{"compound": "V2NiGa", "space_group": "Immm", "method": "r²SCAN", "N_3d(E_F) of V in states/(eV·V atom)": 0.83, "N_3d(E_F) of Ni in states/(eV·Ni atom)": 0.54, "N_4s(E_F) of Ga in states/(eV·Ga atom)": 0.036, "N_4p(E_F) of Ga in states/(eV·Ga atom)": 0.25}